Formula  Symmetry  Theory  Remark  ΔH_f [eV/atom]
Mn3Sn  P63/mmc  LDA  -  0.2
HgIn4As4Te  R3m, rhombohedral  LDA  doubtful: it includes the strain energy of another functional's geometry  -0.2
Sn-Pd-Cu compound SnPd2Cu  P4/mmm, tetragonal  PBEsol  -  -0.4
Pd2Al3  P63/mmc  rMS-RPBEl  -  -0.6
Sc4SeS4  C2/m  PBEsol  -  -1.9
Y2Co5Sb2 (yttrium cobalt antimonide)  P4/mmm, tetragonal  LDA  -  -0.1
LaCuF6  R-3  WC  doubtful: it includes the strain energy of another functional's geometry  -2.7
Zr3Ir2PdGaAl2  Amm2, orthorhombic  PET-MAD-S 1.6 (machine-learned potential)  -  -0.9
Mg-Rh-Au compound Mg4RhAu  Cmmm, orthorhombic  RPA@r²SCAN  -  -0.4
PtZnPb2O6 (platinum zinc lead oxide)  R3, rhombohedral  HSE06  doubtful: it includes the strain energy of another functional's geometry  -0.9
V-Mn-Co-Pt compound VMnCoPt  Pmmm, orthorhombic  SevenNet-0 (machine-learned potential)  doubtful: it relaxed to a cell whose proportions differ from the given one's by over 8%  -0.2
Ag-Ni-Sn compound Ag2NiSn  P4/nmm, tetragonal  PBEsol  -  -0.1
SnGe3Se3Te  Pm  r²SCAN+rVV10  -  -0.2
InAl3PSb3  R3m, rhombohedral  LDA  -  -0.2
Y4Al3GaO12 (yttrium aluminum gallium oxide)  P-1, triclinic  HSE06  doubtful: it includes the strain energy of another functional's geometry  -3.4
CoCu3  Pm-3m  PBEsol  -  0.2